Computed values

r²SCAN with semicore states gives an In atom (bonded to 4 O at 2.01 to 2.12 Å) in a-InGaZnO$_{4}$ (cooling rate 3 K/ps) (defect-free quenched configuration #2) (remark: such values missed their lab check, which had only other elements; a learned potential made the glass) a nuclear quadrupole interaction constant C_Q(¹¹⁵In) of -326 MHz.